First-principles data

formula	space group	case	method	remark	result	experimental value
NaGeP	P3m1	neutral vacancy on the Ge sublattice (V_Ge), 72-atom supercell	r2SCAN meta-GGA	-	average outward breathing displacement of the defect's nearest neighbours -0.054 Å; largest displacement magnitude among host-lattice atoms 0.123 Å	-
K3B6O10Cl	R3m	Ba on the K site (Ba_K), 1 out of 9	r2SCAN meta-GGA	-	computed largest E_g near the Fermi energy 4.289 eV; computed energy separation between the highest filled and lowest empty states 1.554 eV	-
Rh4Zn2SnSi	P4/mmm	Sb substituting for Sn, 1 in 4	DFT-LDA	doubtful: it includes the strain energy of another functional's geometry	ΔE_sub 0.62 eV	-
(1 1 0) RhPd5 surface	P4/mmm	3.9 Å thick	r2SCAN+D3(BJ)-ATM	-	work function φ 5.06 eV	-
YScB4	P6/mmm	Ca on the Y site (Ca_Y), 1 out of 9	r2SCAN meta-GGA	-	ΔE_sub 1.30 eV	-
GdIn	R-3m	-	DFT-LDA	-	average DOS within approximately ±0.4 eV of the Fermi level 2.221 states/eV per atom; near-E_F spin polarization -73.30 %; highest spin magnetic moment among all atomic sites 6.969 Bohr magnetons	-
(10-10) Sc6PtSe2 surface	P-62m	19.4 Å thick	optB88-vdW	doubtful: it includes the strain energy of another functional's geometry	surface energy per unit area 0.86 J/m2	-
CdZn3S2Se2	Pm	Al substituting for Zn (site 2 of 3), 1 in 12	DFT (PBEsol)	-	computed largest E_g near the Fermi energy 1.301 eV; computed energy separation between the highest filled and lowest empty states 0.000 eV	-
CdZn5O6	C2/m	-	r2SCAN meta-GGA	-	computed largest E_g near the Fermi energy 1.110 eV; computed energy separation between the highest filled and lowest empty states 1.110 eV	-
(0 1 0) InSn3Bi surface	P21/m	6.0 Å thick	DFT-LDA	-	work function φ 4.12 eV	-
Rh3Ni	Pm-3m	-	v2-sregTM	-	average DOS within approximately ±0.2 eV of the Fermi level 1.100 states/eV per atom; near-E_F spin polarization -18.50 %; highest spin magnetic moment among all atomic sites 0.891 Bohr magnetons	-
Ba3W2O9	R-3c	-	r2SCAN meta-GGA	-	ΔH_f -2.94 eV/atom	-
(10-10) Hf5In surface	P-62m	18.8 Å thick	r2SCAN+D3(BJ)	doubtful: it includes the strain energy of another functional's geometry	surface energy per unit area 2.50 J/m2	-
(11-20) MgZn2P2 surface	P-3m1	7.8 Å thick	r2SCAN meta-GGA	-	surface energy per unit area 0.86 J/m2	-
(1 0 0) CoSb2-type RhP2 surface	-	10.6 Å thick	r2SCAN meta-GGA	-	surface energy per unit area 1.19 J/m2	-
In6ReO12	R-3	neutral O vacancy (3-fold site), 38-atom cell	revM06	-	computed energy separation between the highest filled and lowest empty states 2.927 eV; total magnetization of the cell 4 Bohr magnetons; highest spin magnetic moment among all atomic sites 2.845 Bohr magnetons	-
(11-20) Hf2GaC surface	R-3m	6.5 Å thick	r2SCAN meta-GGA	-	surface energy per unit area 2.51 J/m2	-
Mg2GeO4	Fd-3m	-	HSE06 hybrid DFT	-	D_calc 4.395 g/cm3; ⟨d_NN⟩ 1.860 Å; length of lattice vector a 8.242 Å; average distance from Ge to its 4 nearest neighbors 1.778 Å	density 4.38 g/cm³ (spinel), a = 8.255 Å (spinel, high-pressure form)
Sc2RuZn4	P4/nmm	Y on the Sc site (Y_Sc) (10-fold site), 1 out of 8	r2SCAN+SOC	-	ΔE_sub 0.83 eV	-
Pb7S2Te5	P-1	Al substituting for Pb (next to 6 Te), 1 in 14	HSE06 hybrid DFT	-	ΔE_sub 0.77 eV	-
YAuAgIn	F-43m	-	PET-OMAD-S (machine-learned potential)	-	atomic volume 20.3 Å3/atom	-
La3Pt2AuIn3	P-62m	-	r2SCAN meta-GGA	-	length of lattice vector a 7.774 Å; c-axis lattice parameter 4.198 Å; D_calc 10.19 g/cm3; ⟨d_NN⟩ 2.979 Å; average distance from Au to its 6 nearest neighbors 2.870 Å	-
InPb2I5	Fmmm	neutral vacancy on the I sublattice (V_I) (14-fold site), 32-atom cell, μ_i = μ_i(pure element)	HSE06 hybrid DFT	doubtful: it includes the strain energy of another functional's geometry	defect formation enthalpy ΔH_f 2.13 eV	-
ScNiAl	P31m	neutral vacancy on the Sc sublattice (V_Sc), 27-atom cell, μ_i = μ_i(pure element)	HSE06 hybrid DFT	doubtful: it includes the strain energy of another functional's geometry	defect formation enthalpy ΔH_f 3.35 eV	-